Calculated properties

a-In-Zn-O (cation ratio In:Zn = 1:2), O atom (bonded to 2 In and 2 Zn at 1.89 to 2.33 Å), defect-free, quenched sample 7 by LAK on r2SCAN geometries (remark: such values missed their lab check; a learned potential made the glass) => NQCC C_Q for ¹⁷O 1.89 MHz
amorphous In-Zn oxide (In:Zn = 2:1), O atom (bonded to 2 In and 1 Zn; to 3 In and 1 Zn without the defect; 1.58 Å from the defect) at interstitial H (charge +1; as a hydroxyl; nearest metals In at 2.5 Å, In at 2.6 Å, Zn at 2.7 Å, In at 2.8 Å and Zn at 2.9 Å) by DFT-r2SCAN (remark: such values missed their lab check; a learned potential made the glass) => NQCC C_Q for ¹⁷O -3.32 MHz, electric field gradient asymmetry parameter 0.80
a-In-Ga-O (cation ratio In:Ga = 2:1), O atom (bonded to 4 In at 2.12 to 2.25 Å), defect-free, quenched sample 3 by r2SCAN with semicore states (remark: such values missed their lab check; a learned potential made the glass; the sign means little, as η is near 1) => NQCC C_Q for ¹⁷O 2.68 MHz
a-Ga-Zn-O (cation ratio Ga:Zn = 1:2), O atom (bonded to 1 Ga and 3 Zn; 2.74 Å from the defect) at an O vacancy holding one H (charge -1; as H on metal; the missing O was bonded to 1 Ga and 3 Zn; nearest metals Ga at 1.8 Å, Zn at 2.1 Å, Zn at 2.2 Å, Zn at 2.8 Å and Zn at 3.2 Å) by DFT-r2SCAN (remark: such values missed their lab check; a learned potential made the glass; metals trap two of the electrons, and in HSE06 such forms are almost never as stable as charge +1) => NQCC C_Q for ¹⁷O 2.82 MHz, electric field gradient asymmetry parameter 0.83
a-Ga-Zn-O (cation ratio Ga:Zn = 1:1), O atom (bonded to 1 Ga and 2 Zn; 3.97 Å from the defect) at interstitial H (charge +1; as a hydroxyl; nearest metals Zn at 2.4 Å, Zn at 2.5 Å, Zn at 2.5 Å, Ga at 3.0 Å and Zn at 3.0 Å) by HSE06 on r2SCAN geometries (remark: such values missed their lab check; a learned potential made the glass) => NQCC C_Q for ¹⁷O 4.85 MHz
In₂O₃ with an amorphous structure, O atom (bonded to 3 In; 3.65 Å from the defect) at an O vacancy (charge +2; the missing O was bonded to 4 In; nearest metals In at 2.3 Å, In at 2.5 Å, In at 2.5 Å, In at 2.7 Å and In at 3.7 Å) by LAK on r2SCAN geometries (remark: such values missed their lab check; a learned potential made the glass) => NQCC C_Q for ¹⁷O 4.48 MHz
a-Ga-Zn-O (cation ratio Ga:Zn = 2:1), O atom (bonded to 2 Ga and 1 Zn; 2.53 Å from the defect) at an O vacancy holding one H (charge -1; as H on metal; the missing O was bonded to 2 Ga and 1 Zn; nearest metals Zn at 1.8 Å, Ga at 1.8 Å, Ga at 2.4 Å, Ga at 3.0 Å and Ga at 3.2 Å) by HSE06 on r2SCAN geometries (remark: such values missed their lab check; a learned potential made the glass; it may ionize in a larger cell; metals trap two of the electrons) => NQCC C_Q for ¹⁷O 5.47 MHz
a-In-Ga-O (cation ratio In:Ga = 1:2), O atom (bonded to 1 In and 3 Ga; 3.11 Å from the defect) at interstitial H (charge -1; as a hydroxyl; nearest metals Ga at 2.5 Å, Ga at 2.6 Å, In at 2.8 Å, In at 3.0 Å and In at 3.1 Å) by LAK on r2SCAN geometries (remark: such values missed their lab check; a learned potential made the glass; metals trap two of the electrons, and in HSE06 such forms are almost never as stable as charge +1; includes a lasting rearrangement of the glass) => NQCC C_Q for ¹⁷O 2.44 MHz
a-In-Zn-O (cation ratio In:Zn = 1:5), O atom (bonded to 2 In and 1 Zn; 3.15 Å from the defect) at an O vacancy (charge +2; the missing O was bonded to 2 In and 2 Zn; nearest metals In at 2.4 Å, In at 2.5 Å, Zn at 2.6 Å, Zn at 2.6 Å and Zn at 3.4 Å) by HSE06 on r2SCAN geometries (remark: such values missed their lab check; a learned potential made the glass) => NQCC C_Q for ¹⁷O 5.48 MHz
amorphous In-Ga-Zn-O (In:Ga:Zn = 3:1:1), O atom (bonded to 3 In and 1 Zn at 1.94 to 2.33 Å), defect-free, quenched sample 8 by LAK on r2SCAN geometries (remark: such values missed their lab check; a learned potential made the glass) => NQCC C_Q for ¹⁷O 3.42 MHz
amorphous In-Ga-Zn-O (In:Ga:Zn = 1:4:1), O atom (bonded to 2 Ga and 1 Zn; 3.78 Å from the defect) at an O vacancy holding two H (charge +2; as one H on metal and a hydroxyl; the missing O was bonded to 1 In, 1 Ga and 1 Zn; nearest metals Ga at 2.0 Å, In at 2.2 Å, Zn at 2.2 Å, Ga at 3.2 Å and Ga at 3.8 Å) by HSE06 on r2SCAN geometries (remark: such values missed their lab check; a learned potential made the glass; the sign means little, as η is near 1) => NQCC C_Q for ¹⁷O 5.55 MHz
a-In-Ga-O (cation ratio In:Ga = 1:5), O atom (bonded to 3 Ga; 3.32 Å from the defect) at interstitial H (charge -1; as H on metal; nearest metals Ga at 1.6 Å, In at 2.3 Å, Ga at 3.0 Å, In at 3.1 Å and Ga at 3.2 Å) by HSE06 on r2SCAN geometries (remark: such values missed their lab check; a learned potential made the glass; usually not the lowest form at this charge) => NQCC C_Q for ¹⁷O 4.89 MHz
amorphous In-Ga-Zn-O (In:Ga:Zn = 3:2:1), O atom (bonded to 1 In and 2 Ga; 3.74 Å from the defect) at interstitial H (charge -1; as H on metal; nearest metals Zn at 1.7 Å, In at 2.0 Å, Ga at 3.0 Å, In at 3.3 Å and Zn at 3.4 Å) by HSE06 on r2SCAN geometries (remark: such values missed their lab check; a learned potential made the glass; usually not the lowest form at this charge; includes a lasting rearrangement of the glass) => NQCC C_Q for ¹⁷O 4.21 MHz
amorphous In-Ga-Zn-O (In:Ga:Zn = 1:2:1), O atom (bonded to 2 Ga and 1 Zn; 2.79 Å from the defect) at an O vacancy holding one H (charge -1; as H on metal; the missing O was bonded to 1 In and 2 Ga; nearest metals Ga at 1.7 Å, Ga at 2.1 Å, Ga at 2.5 Å, In at 3.2 Å and In at 3.4 Å) by LAK on r2SCAN geometries (remark: such values missed their lab check; a learned potential made the glass; metals trap two of the electrons, and in HSE06 such forms are almost never as stable as charge +1; includes a lasting rearrangement of the glass) => NQCC C_Q for ¹⁷O 5.18 MHz
amorphous In-Ga-Zn oxide (In:Ga:Zn = 10:1:1), O atom (bonded to 4 In; 1.64 Å from the defect) at an O vacancy (charge +2; the missing O was bonded to 4 In; nearest metals In at 2.0 Å, In at 2.2 Å, In at 2.3 Å, In at 2.3 Å and Ga at 3.4 Å) by LAK on r2SCAN geometries (remark: such values missed their lab check; a learned potential made the glass) => NQCC C_Q for ¹⁷O -2.41 MHz
a-Ga-Zn-O (cation ratio Ga:Zn = 5:1), O atom (bonded to 3 Ga; 3.35 Å from the defect) at an O vacancy holding two H (charge +2; as one H on metal and a hydroxyl; the missing O was bonded to 2 Ga and 1 Zn; nearest metals Ga at 1.8 Å, Ga at 2.1 Å, Zn at 2.5 Å, Ga at 2.9 Å and Ga at 3.1 Å) by DFT-r2SCAN (remark: such values missed their lab check; a learned potential made the glass) => NQCC C_Q for ¹⁷O 4.49 MHz, electric field gradient asymmetry parameter 0.82
amorphous In-Ga-Zn-O (In:Ga:Zn = 2:3:1), O atom (bonded to 1 In, 1 Ga and 1 Zn; 3.83 Å from the defect) at an O vacancy with one H 3.4 Å away (charge -1; as H on metal; the missing O was bonded to 2 In, 1 Ga and 1 Zn; the metals nearest to the vacant site are In at 1.5 Å, In at 1.8 Å, In at 2.6 Å, In at 2.8 Å and Ga at 3.4 Å) by LAK on r2SCAN geometries (remark: such values missed their lab check; a learned potential made the glass; metals trap two of the electrons, and in HSE06 such forms are almost never as stable as charge +1) => NQCC C_Q for ¹⁷O -4.48 MHz
a-In-Zn-O (cation ratio In:Zn = 5:1), O atom (bonded to 3 In and 1 Zn; 3.52 Å from the defect) at interstitial H (charge +1; as a hydroxyl; nearest metals Zn at 2.5 Å, In at 2.6 Å, In at 2.6 Å, In at 3.0 Å and Zn at 3.2 Å) by LAK on r2SCAN geometries (remark: such values missed their lab check; a learned potential made the glass) => NQCC C_Q for ¹⁷O -2.97 MHz
amorphous In-Ga-Zn-O (In:Ga:Zn = 5:1:6), O atom (bonded to 3 In; 3.35 Å from the defect) at interstitial H (charge +1; as a hydroxyl; nearest metals In at 2.6 Å, In at 2.7 Å, In at 2.7 Å, Zn at 2.9 Å and Ga at 2.9 Å) by LAK on r2SCAN geometries (remark: such values missed their lab check; a learned potential made the glass; includes a lasting rearrangement of the glass) => NQCC C_Q for ¹⁷O 4.88 MHz
amorphous In-Ga-Zn oxide (In:Ga:Zn = 2:1:2), O atom (bonded to 2 In, 1 Ga and 1 Zn; to 2 In and 1 Ga without the defect; 2.48 Å from the defect) at an O vacancy holding two H (charge 0; as two H on metals; the missing O was bonded to 1 In, 1 Ga and 1 Zn; nearest metals Ga at 1.7 Å, Zn at 2.1 Å, In at 2.2 Å, Zn at 3.4 Å and Ga at 3.5 Å) by LAK on r2SCAN geometries (remark: such values missed their lab check; a learned potential made the glass) => NQCC C_Q for ¹⁷O 2.79 MHz
amorphous In-Ga-Zn oxide (In:Ga:Zn = 2:1:1), O atom (of a hydroxyl; neighbours Zn at 2.07 Å (which has 4 O), Zn at 2.07 Å (4 O), In at 2.45 Å (4 O); H at 0.971 Å; 0.97 Å from the defect) at interstitial H (charge -1; as a hydroxyl; nearest metals Zn at 2.4 Å, Zn at 2.4 Å, Ga at 2.8 Å, In at 2.9 Å and Ga at 3.0 Å) by HSE06 on r2SCAN geometries (remark: such values missed their lab check; a learned potential made the glass; it may ionize in a larger cell; metals trap two of the electrons, and in HSE06 such forms are almost never as stable as charge +1) => NQCC C_Q for ¹⁷O -6.09 MHz, electric field gradient asymmetry parameter 0.84
a-In-Zn-O (cation ratio In:Zn = 1:3), O atom (bonded to 4 Zn; 3.44 Å from the defect) at an O vacancy (charge +2; the missing O was bonded to 1 In and 3 Zn; nearest metals Zn at 2.1 Å, Zn at 2.1 Å, In at 2.5 Å, Zn at 2.8 Å and In at 3.3 Å) by DFT-r2SCAN (remark: such values missed their lab check; a learned potential made the glass) => NQCC C_Q for ¹⁷O -1.71 MHz, electric field gradient asymmetry parameter 0.60
a-InGaZnO₄ (cooling rate 3 K/ps), O atom (neighbours Ga at 1.77 Å (which has 3 O), Ga at 1.83 Å (4 O), Zn at 2.08 Å (5 O); 3.12 Å from the defect) at an O vacancy (charge +2; the missing O was bonded to 1 In, 1 Ga and 1 Zn; nearest metals In at 2.1 Å, Ga at 2.4 Å, Zn at 2.7 Å, Ga at 3.6 Å and Ga at 3.7 Å) by LAK on r2SCAN geometries (remark: such values missed their lab check; a learned potential made the glass; includes a lasting rearrangement of the glass) => NQCC C_Q for ¹⁷O 5.63 MHz, electric field gradient asymmetry parameter 0.59
amorphous In-Ga-Zn-O (In:Ga:Zn = 4:1:1), O atom (bonded to 2 In and 1 Ga; 3.15 Å from the defect) at an O vacancy (charge 0; the missing O was bonded to 2 In, 1 Ga and 1 Zn; nearest metals Zn at 1.7 Å, Ga at 2.0 Å, In at 2.4 Å, In at 2.6 Å and Ga at 3.2 Å) by LAK on r2SCAN geometries (remark: such values missed their lab check; a learned potential made the glass) => NQCC C_Q for ¹⁷O 5.07 MHz
a-Ga-Zn-O (cation ratio Ga:Zn = 1:5), O atom (neighbours Ga at 1.87 Å (which has 4 O), Zn at 1.96 Å (4 O), Zn at 2.02 Å (3 O), Zn at 2.26 Å (4 O); 2.62 Å from the defect) at an O vacancy (charge 0; the missing O was bonded to 1 Ga and 2 Zn; nearest metals Ga at 1.5 Å, Zn at 1.5 Å, Zn at 1.8 Å, Ga at 3.1 Å and Zn at 3.2 Å) by LAK on r2SCAN geometries (remark: such values missed their lab check; a learned potential made the glass) => NQCC C_Q for ¹⁷O 3.09 MHz, electric field gradient asymmetry parameter 0.20
a-In-Zn-O (cation ratio In:Zn = 1:1), O atom (bonded to 3 In and 1 Zn; 2.61 Å from the defect) at an O vacancy holding one H (charge -1; as H on metal; the missing O was bonded to 1 In and 3 Zn; nearest metals Zn at 2.2 Å, Zn at 2.2 Å, Zn at 2.2 Å, In at 2.3 Å and Zn at 2.7 Å) by DFT-r2SCAN (remark: such values missed their lab check; a learned potential made the glass; it may ionize in a larger cell; metals trap two of the electrons, and in HSE06 such forms are almost never as stable as charge +1) => NQCC C_Q for ¹⁷O 3.40 MHz, electric field gradient asymmetry parameter 0.88
Ga₂O₃ with an amorphous structure, O atom (bonded to 3 Ga; 3.29 Å from the defect) at an O vacancy (charge +2; the missing O was bonded to 3 Ga; nearest metals Ga at 2.1 Å, Ga at 2.1 Å, Ga at 2.2 Å, Ga at 3.1 Å and Ga at 3.1 Å) by LAK on r2SCAN geometries (remark: such values missed their lab check; a learned potential made the glass) => NQCC C_Q for ¹⁷O 5.87 MHz
amorphous In-Ga-Zn oxide (In:Ga:Zn = 2:1:3), O atom (bonded to 3 In and 1 Zn; 2.87 Å from the defect) at interstitial H (charge +1; as a hydroxyl; nearest metals In at 2.6 Å, Ga at 2.6 Å, In at 2.7 Å, In at 3.1 Å and In at 3.2 Å) by DFT-r2SCAN (remark: such values missed their lab check; a learned potential made the glass; includes a lasting rearrangement of the glass) => NQCC C_Q for ¹⁷O 2.28 MHz, electric field gradient asymmetry parameter 0.72